With HSE06 hybrid DFT, we obtain for cubic Cu₂O (Pn-3m, no. 224) (under +3% shear between [001] and [110]) a calculated smallest valence-to-conduction band gap at the same k-point of 1.927 eV. As measured, unstrained Cu2O (Pn-3m) has a band gap of 2.0 eV (bulk). With PET-OMAD-S (machine-learned potential), we obtain for GeSi2O6 (C2) a G_Hill of 33.26 GPa and a Young's modulus (Voigt–Reuss–Hill average) of 75.38 GPa.